Simulation summary

According to HSE06 + spin-orbit coupling, n-type carriers in Al1 O5 Sc1 Sr2 (#46) has a peak thermoelectric power factor per relaxation time at room temperature of 3.0 ×10¹⁰ W/(m K² s), a peak thermoelectric power factor per relaxation time at 600 K of 8.0 ×10¹⁰ W/(m K² s) and a peak thermoelectric power factor per relaxation time at 900 K of 14 ×10¹⁰ W/(m K² s).
At the r2SCAN + spin-orbit coupling level, n-type carriers in stannous sulfate (#2) shows a peak thermoelectric power factor per relaxation time at room temperature of 7.7 ×10¹⁰ W/(m K² s), a peak thermoelectric power factor per relaxation time at 600 K of 24 ×10¹⁰ W/(m K² s) and a peak thermoelectric power factor per relaxation time at 900 K of 41 ×10¹⁰ W/(m K² s).
According to HSE06 + spin-orbit coupling, n-type carriers in barium copper sulfur fluoride (#129) has a peak thermoelectric power factor per relaxation time at room temperature of 4.0 ×10¹⁰ W/(m K² s), a peak thermoelectric power factor per relaxation time at 600 K of 11 ×10¹⁰ W/(m K² s) and a peak thermoelectric power factor per relaxation time at 900 K of 22 ×10¹⁰ W/(m K² s).
At the r2SCAN + spin-orbit coupling level, n-type carriers in BST50 (#107) shows a peak thermoelectric power factor per relaxation time at room temperature of 9.5 ×10¹⁰ W/(m K² s), a peak thermoelectric power factor per relaxation time at 600 K of 25 ×10¹⁰ W/(m K² s) and a peak thermoelectric power factor per relaxation time at 900 K of 53 ×10¹⁰ W/(m K² s).
According to HSE06 + spin-orbit coupling, electrons in CsB3H8 (Cmcm) has a peak thermoelectric power factor per relaxation time at room temperature of 20 ×10¹⁰ W/(m K² s), a peak thermoelectric power factor per relaxation time at 600 K of 39 ×10¹⁰ W/(m K² s) and a peak thermoelectric power factor per relaxation time at 900 K of 48 ×10¹⁰ W/(m K² s).
At the r2SCAN + spin-orbit coupling level, electrons in AuSnAs (C2) (remark: The undoped crystal's own electrons and holes change the coefficient by 10 μV/K or more up to 10¹⁹ per cm³ at 300 K, up to 10²⁰ at 600 K and up to 10²⁰ at 900 K, and the second set's often at heavier doping and lower temperature too. Those values hang on the gap, and on giving electrons and holes the same relaxation time. r2SCAN usually makes a gap too narrow. HSE06 gives these bands a gap of 0.14 eV) shows a maximum power factor divided by relaxation time at room temperature with a Seebeck coefficient magnitude of at least 100 μV/K of 21 ×10¹⁰ W/(m K² s).
According to HSE06 + spin-orbit coupling, hole carriers in O4 Pt1 Ti1 (#109) has a peak thermoelectric power factor per relaxation time at room temperature of 11 ×10¹⁰ W/(m K² s), a peak thermoelectric power factor per relaxation time at 600 K of 21 ×10¹⁰ W/(m K² s) and a peak thermoelectric power factor per relaxation time at 900 K of 26 ×10¹⁰ W/(m K² s).
At the r2SCAN + spin-orbit coupling level, n-type carriers in potassium zinc phosphate (#33) shows a peak thermoelectric power factor per relaxation time at room temperature of 3.0 ×10¹⁰ W/(m K² s), a peak thermoelectric power factor per relaxation time at 600 K of 8.1 ×10¹⁰ W/(m K² s) and a peak thermoelectric power factor per relaxation time at 900 K of 15 ×10¹⁰ W/(m K² s).
According to r2SCAN + spin-orbit coupling, holes in MgZnSe2 (Cm) has a peak thermoelectric power factor per relaxation time at room temperature of 8.4 ×10¹⁰ W/(m K² s), a peak thermoelectric power factor per relaxation time at 600 K of 24 ×10¹⁰ W/(m K² s) and a peak thermoelectric power factor per relaxation time at 900 K of 44 ×10¹⁰ W/(m K² s).
According to r2SCAN + spin-orbit coupling, hole carriers in B13 C2 Li1 (#74) has a maximum power factor divided by relaxation time at room temperature with a Seebeck coefficient magnitude of at least 100 μV/K of 6.0 ×10¹⁰ W/(m K² s).
At the r2SCAN + spin-orbit coupling level, holes in AgZn2InS4 (I-42m) shows a maximum power factor divided by relaxation time at room temperature with a Seebeck coefficient magnitude of at least 100 μV/K of 17 ×10¹⁰ W/(m K² s).
According to HSE06 + spin-orbit coupling, n-type carriers in Li1 O4 Si1 Y1 (#14) has a peak thermoelectric power factor per relaxation time at room temperature of 3.1 ×10¹⁰ W/(m K² s), a peak thermoelectric power factor per relaxation time at 600 K of 8.5 ×10¹⁰ W/(m K² s) and a peak thermoelectric power factor per relaxation time at 900 K of 14 ×10¹⁰ W/(m K² s).
According to HSE06 + spin-orbit coupling, holes in ZnIn2Se4 (I-4) has a maximum power factor divided by relaxation time at 600 K with a Seebeck coefficient magnitude of at least 100 μV/K of 27 ×10¹⁰ W/(m K² s).
According to r2SCAN + spin-orbit coupling, n-type carriers in In1 O6 Sr2 Ta1 (#225) has a peak thermoelectric power factor per relaxation time at room temperature of 16 ×10¹⁰ W/(m K² s), a peak thermoelectric power factor per relaxation time at 600 K of 32 ×10¹⁰ W/(m K² s) and a peak thermoelectric power factor per relaxation time at 900 K of 37 ×10¹⁰ W/(m K² s).
According to HSE06 + spin-orbit coupling, n-type carriers in brannerite-type zinc metavanadate has a peak thermoelectric power factor per relaxation time at room temperature of 25 ×10¹⁰ W/(m K² s), a peak thermoelectric power factor per relaxation time at 600 K of 42 ×10¹⁰ W/(m K² s) and a peak thermoelectric power factor per relaxation time at 900 K of 49 ×10¹⁰ W/(m K² s).
According to HSE06 + spin-orbit coupling, n-type carriers in α-germanium monosulfide has a peak thermoelectric power factor per relaxation time at room temperature of 26 ×10¹⁰ W/(m K² s), a peak thermoelectric power factor per relaxation time at 600 K of 60 ×10¹⁰ W/(m K² s) and a peak thermoelectric power factor per relaxation time at 900 K of 94 ×10¹⁰ W/(m K² s).
According to HSE06 + spin-orbit coupling, n-type carriers in Ag1 As1 Sn1 Te3 (#11) has a peak thermoelectric power factor per relaxation time at room temperature of 17 ×10¹⁰ W/(m K² s), a peak thermoelectric power factor per relaxation time at 600 K of 40 ×10¹⁰ W/(m K² s) and a peak thermoelectric power factor per relaxation time at 900 K of 62 ×10¹⁰ W/(m K² s).
At the r2SCAN + spin-orbit coupling level, hole carriers in In2 O5 Sn1 (#63) shows a peak thermoelectric power factor per relaxation time at room temperature of 25 ×10¹⁰ W/(m K² s), a peak thermoelectric power factor per relaxation time at 600 K of 38 ×10¹⁰ W/(m K² s) and a peak thermoelectric power factor per relaxation time at 900 K of 39 ×10¹⁰ W/(m K² s).
According to HSE06 + spin-orbit coupling, electrons in BaSrCr2O8 (R-3) (remark: The electrons are so heavy that they may hop rather than move in bands, which the calculation assumes) has a peak thermoelectric power factor per relaxation time at room temperature of 13 ×10¹⁰ W/(m K² s), a peak thermoelectric power factor per relaxation time at 600 K of 12 ×10¹⁰ W/(m K² s) and a peak thermoelectric power factor per relaxation time at 900 K of 10 ×10¹⁰ W/(m K² s).
According to r2SCAN + spin-orbit coupling, hole carriers in Mg1 O8 S2 Sr1 (#148) (remark: The holes are so heavy that they may hop rather than move in bands, which the calculation assumes) has a peak thermoelectric power factor per relaxation time at room temperature of 18 ×10¹⁰ W/(m K² s), a peak thermoelectric power factor per relaxation time at 600 K of 23 ×10¹⁰ W/(m K² s) and a peak thermoelectric power factor per relaxation time at 900 K of 22 ×10¹⁰ W/(m K² s).
At the HSE06 + spin-orbit coupling level, hole carriers in Ag1 Au1 Te1 (#12) shows a peak thermoelectric power factor per relaxation time at room temperature of 2.0 ×10¹⁰ W/(m K² s), a peak thermoelectric power factor per relaxation time at 600 K of 7.3 ×10¹⁰ W/(m K² s) and a peak thermoelectric power factor per relaxation time at 900 K of 13 ×10¹⁰ W/(m K² s).
At the HSE06 + spin-orbit coupling level, electrons in Ba2LaTaO6 (C2/m) shows a peak thermoelectric power factor per relaxation time at room temperature of 14 ×10¹⁰ W/(m K² s), a peak thermoelectric power factor per relaxation time at 600 K of 44 ×10¹⁰ W/(m K² s) and a peak thermoelectric power factor per relaxation time at 900 K of 76 ×10¹⁰ W/(m K² s).
At the r2SCAN + spin-orbit coupling level, n-type carriers in As1 In3 Te4 Zn1 (#1) shows a peak thermoelectric power factor per relaxation time at room temperature of 7.4 ×10¹⁰ W/(m K² s), a peak thermoelectric power factor per relaxation time at 600 K of 24 ×10¹⁰ W/(m K² s) and a peak thermoelectric power factor per relaxation time at 900 K of 37 ×10¹⁰ W/(m K² s).
At the HSE06 + spin-orbit coupling level, hole carriers in O2 S1 Se1 Sr2 Zn2 (#156) shows a peak thermoelectric power factor per relaxation time at room temperature of 3.8 ×10¹⁰ W/(m K² s), a peak thermoelectric power factor per relaxation time at 600 K of 11 ×10¹⁰ W/(m K² s) and a peak thermoelectric power factor per relaxation time at 900 K of 18 ×10¹⁰ W/(m K² s).
According to HSE06 + spin-orbit coupling, n-type carriers in La4 N2 S1 Te2 (#12) has a peak thermoelectric power factor per relaxation time at room temperature of 8.8 ×10¹⁰ W/(m K² s), a peak thermoelectric power factor per relaxation time at 600 K of 17 ×10¹⁰ W/(m K² s) and a peak thermoelectric power factor per relaxation time at 900 K of 24 ×10¹⁰ W/(m K² s).
According to r2SCAN + spin-orbit coupling, n-type carriers in Al10 Mg1 O16 (#160) has a peak thermoelectric power factor per relaxation time at room temperature of 2.6 ×10¹⁰ W/(m K² s), a peak thermoelectric power factor per relaxation time at 600 K of 7.3 ×10¹⁰ W/(m K² s) and a peak thermoelectric power factor per relaxation time at 900 K of 13 ×10¹⁰ W/(m K² s).
According to HSE06 + spin-orbit coupling, n-type carriers in La3 N1 O1 S2 (#12) has a peak thermoelectric power factor per relaxation time at room temperature of 6.5 ×10¹⁰ W/(m K² s), a peak thermoelectric power factor per relaxation time at 600 K of 16 ×10¹⁰ W/(m K² s) and a peak thermoelectric power factor per relaxation time at 900 K of 26 ×10¹⁰ W/(m K² s).
According to r2SCAN + spin-orbit coupling, n-type carriers in H1 La2 Li1 O3 (#71) has a peak thermoelectric power factor per relaxation time at room temperature of 7.6 ×10¹⁰ W/(m K² s), a peak thermoelectric power factor per relaxation time at 600 K of 17 ×10¹⁰ W/(m K² s) and a peak thermoelectric power factor per relaxation time at 900 K of 25 ×10¹⁰ W/(m K² s).
At the r2SCAN + spin-orbit coupling level, hole carriers in Ir1 S1 Si1 (#14) (remark: The undoped crystal's own electrons and holes change the coefficient by 10 μV/K or more up to 10¹⁸ per cm³ at 900 K, and the second set's often at heavier doping and lower temperature too. Those values hang on the gap, and on giving electrons and holes the same relaxation time. r2SCAN usually makes a gap too narrow. HSE06 gives these bands a gap of 1.75 eV) shows a peak thermoelectric power factor per relaxation time at room temperature of 19 ×10¹⁰ W/(m K² s), a peak thermoelectric power factor per relaxation time at 600 K of 49 ×10¹⁰ W/(m K² s) and a peak thermoelectric power factor per relaxation time at 900 K of 72 ×10¹⁰ W/(m K² s).
At the HSE06 + spin-orbit coupling level, electrons in Ba2Ta6O15(TeO3)2 (C2/m) shows a maximum power factor divided by relaxation time at room temperature with a Seebeck coefficient magnitude of at least 100 μV/K of 16 ×10¹⁰ W/(m K² s).
According to r2SCAN + spin-orbit coupling, n-type carriers in C3 K1 N3 O4 (#12) (remark: The undoped crystal's own electrons and holes change the coefficient by 10 μV/K or more up to 10¹⁸ per cm³ at 900 K, and the second set's often at heavier doping and lower temperature too. Those values hang on the gap, and on giving electrons and holes the same relaxation time. r2SCAN usually makes a gap too narrow. HSE06 gives these bands a gap of 1.61 eV) has a peak thermoelectric power factor per relaxation time at room temperature of 7.7 ×10¹⁰ W/(m K² s), a peak thermoelectric power factor per relaxation time at 600 K of 15 ×10¹⁰ W/(m K² s) and a peak thermoelectric power factor per relaxation time at 900 K of 17 ×10¹⁰ W/(m K² s).
At the r2SCAN + spin-orbit coupling level, n-type carriers in lithium tantalate (#198) shows a peak thermoelectric power factor per relaxation time at room temperature of 18 ×10¹⁰ W/(m K² s), a peak thermoelectric power factor per relaxation time at 600 K of 37 ×10¹⁰ W/(m K² s) and a peak thermoelectric power factor per relaxation time at 900 K of 47 ×10¹⁰ W/(m K² s).